{"formula": "Nb in place of one Si atom 4.4 Å below the Si-terminated C54-TiSi2(111) surface", "case": "axes a < b < c", "xc": "rev-vdW-DF2", "remark": "the clean surface is partly reconstructed", "height of the niobium atom over the uppermost atoms of the pristine surface [Å]": -4.39, "off-center displacement of Nb [Å]": 0.18, "minimum Nb–Si interatomic distance [Å]": 2.58, "minimum Nb–Ti interatomic distance [Å]": 2.62, "partial charge on Nb from Bader analysis [e]": 0.34, "maximum displacement of the host atoms [Å]": 0.17}
{"formula": "one Ni atom on free-standing monolayer 1H-MoS2 with one S vacancy in the top face, under 4% biaxial tensile strain", "xc": "rev-vdW-DF2 on r²SCAN+rVV10 geometries", "remark": "the same calculation in r2SCAN+rVV10 missed its lab check", "E_ads at the most favorable site, referenced to the isolated atom, positive for binding [eV]": 4.63, "transition-state energy for penetration relative to the free atom [eV]": -2.09, "most favorable site energy, adatom on the perfect sheet as reference [eV]": -1.05, "energy of the penetration transition state referenced to the adatom on the pristine sheet [eV]": 1.49}
{"formula": "diamond cubic Si", "sg": "Fd-3m", "case": "Ge on Si's site next to interstitial C, charge -1, spin 1/2, about Cs symmetry, nucleus: Si with 4 Si at 2.37 to 2.44 Å, 3.37 Å from the atom with the most spin", "xc": "DD-PBE0 on HSE06 geometries", "remark": "the isotropic part lacks core polarization", "Si-29 contact hyperfine constant [MHz]": -52.9, "anisotropic part b of the silicon-29 hyperfine interaction (where A∥ = a + 2b) [MHz]": 1.81}
{"formula": "hydroxylated monoclinic ZrO2(-111), with 4.5 bridging OH per nm²", "case": "surface Zr atom (bonded to 6 O, and to O of the adsorbate; 1.6 Å below the adsorbate-free surface's top heavy atom) beside the adsorbed product of the step O-Hf(C5H5)(NMe2)2* + H2O → O-Hf(C5H5)(NMe2)(OH)* + HNMe2 (earlier: HfCp(NMe2)3 binds at O-H and loses NMe2 as HNMe2), coverage 0.75 per nm²", "xc": "PBEsol ΔSCF on r²SCAN+rVV10 geometries", "remark": "its lab check passed, but had no case like this; the product may have lower forms; less sure for a transition metal in a compound", "Zr 3d5/2 core-level shift with respect to the substrate line [eV]": 0.02}
{"formula": "low-density amorphous InGaZnO4 (4.75 g/cm³)", "case": "O atom (bonded to 1 In, 1 Ga and 1 Zn at 1.85 to 2.11 Å), quenched structure 2, no defects", "xc": "LAK on r²SCAN geometries", "remark": "such values missed their lab check; a learned potential made the glass", "NQCC C_Q for ¹⁷O [MHz]": 4.76}
{"formula": "isolated neutral Cl–Cu atom pair", "case": "ΔE = E_pair − ΣE_atom, lowest electronic state identified", "xc": "scalar-relativistic CCSD(T)", "remark": "not checked against measurements", "pair potential V(r) at r = 0.2 Å [eV]": 9320.4, "pair potential V(r) at r = 0.25 Å [eV]": 5811.8, "pair potential V(r) at r = 0.3 Å [eV]": 3760.6, "pair potential V(r) at r = 0.35 Å [eV]": 2518.1, "pair potential V(r) at r = 0.4 Å [eV]": 1755.5, "pair potential V(r) at r = 0.45 Å [eV]": 1272.3}
{"formula": "monoclinic HfO2", "sg": "P2_1/c, no. 14", "case": "Hf vacancy defect (VHf), spin-polarized, total moment 0 μB at charge state 0 and 1 μB at charge state -1", "xc": "DFT-r2SCAN", "remark": "a lower electronic state was found; such values missed their lab check", "Franck–Condon shift d_FC in charge state 0, from the geometry of charge state -1 [eV]": 1.56, "Franck–Condon shift d_FC in charge state -1, from the geometry of charge state 0 [eV]": 3.56}
{"formula": "intermediate of the gas-phase silylation Pt(CH3)2(cod) + SiH4 → Pt(SiH3)(CH3)(cod) + CH4", "case": "singlet, whose only reacting bonds are the old Pt-C and the new Pt-Si; cod: 1,5-cyclooctadiene", "xc": "PBE0-D3(BJ)//ωB97X-D3(BJ)", "remark": "not checked against measurements", "enthalpy minus the summed enthalpies of the isolated reactants, all at 298 K [kJ/mol]": 9.1}
{"formula": "the reaction Mo((CH3)3CN)(N(CH3)2)* → Mo((CH3)3CN)* + N(CH3)2* on Mo(111)", "xc": "RPBE//rev-vdW-DF2", "energy barrier for the surface reaction from the adsorbed initial state [eV]": 0.69}
{"formula": "wurtzite Al0.67Sc0.33N with In on 4.17% of the cation sites", "case": "stress-free, one quasi-random Al30Sc16In2N48 cell", "xc": "DFT-HSE06", "remark": "this method missed its lab check", "theoretical E_g (counting any defect levels) [eV]": 4.6}
{"formula": "alpha-Al2O3", "sg": "R-3c", "case": "interstitial Mo, charge 0, atom: Al with 6 O at 1.83 to 2.17 Å and 1 Mo at 2.22 Å, 2.2 Å from the defect", "xc": "HSE06 ΔSCF on r²SCAN geometries", "remark": "such values missed their lab check, which had only other elements", "ΔE_B(Al 2p) relative to the perfect crystal [eV]": -0.94}
{"formula": "reaction AlH(acac)* → Al(acac)* + H* on Rh(111)", "case": "acac: acetylacetonate", "xc": "rev-vdW-DF2", "remark": "this method puts whole depositions too far uphill", "energy of reaction with all species adsorbed separately [eV]": 0.01}
{"formula": "a free-standing (101) film of 6 cation layers cut from rutile (P42/mnm) TiO2", "case": "2×1 cell, with 2 HCl taken up on each face per 50 Å² cell", "xc": "r²SCAN+rVV10", "remark": "not checked against measurements", "average bond length d_avg of Cl at the surface (cation coordination number 1) [Å]": 2.30, "mean net atomic charge from Bader analysis for surface chlorine bound to 1 cation [e]": -0.60, "average surface M–O_2c bond length [Å]": 1.80, "avg. Bader charge of surface O (CN = 2) [e]": -1.03, "average surface M–O_3c bond length [Å]": 1.98, "avg. Bader charge of surface O (CN = 3) [e]": -1.19}
{"formula": "gas-phase dissociative electron attachment e⁻ + Zr(NH2)(NMe2) → Zr(NMe2)⁻ + NH2", "xc": "ωB97M-V//ωB97X-D3(BJ)", "remark": "not checked against measurements; a ground state's spin is unsure; spin-contaminated", "0 K thermochemical threshold energy [eV]": 3.83}
{"formula": "gas-phase dissociation AlMeF2 → AlMeF + F", "xc": "r²SCAN-D4//ωB97X-D3(BJ)", "remark": "not checked against measurements", "bond dissociation energy D_0 [eV]": 6.67}
{"formula": "amorphous In-Ga-Zn oxide (In:Ga:Zn = 1:1:2)", "case": "Ga atom (neighbours O at 1.82, 1.82, 1.86 and 1.88 Å; nearest metal Ga at 2.99 Å; 4.59 Å from the defect) at an O vacancy (charge +1; the missing O was bonded to 1 In, 1 Ga and 1 Zn; nearest metals Ga at 1.6 Å, In at 2.0 Å, Zn at 2.4 Å, Zn at 3.2 Å and Zn at 3.3 Å)", "xc": "LAK on r²SCAN geometries", "remark": "a learned potential made the glass; this form is never the stable one in HSE06", "atomic s spin population ρ_s in the PAW sphere [electrons]": 0.001, "p-orbital spin population in the atom's PAW sphere [electrons]": 0.001, "on-site d spin population (PAW sphere) [electrons]": 0.001}